DFT results

- bare Ni(111) substrate, ordered monolayer of the alcohol C8H18O (R-OH → RO* + ½ H2, R = octyl), coverage 4.81 molecules nm⁻², 1 per surface cell: rev-vdW-DF2 (remark: not checked against measurements; uncertain by about 0.2 μB) FM slab spin moment difference, coated minus uncoated 0.2 μB per molecule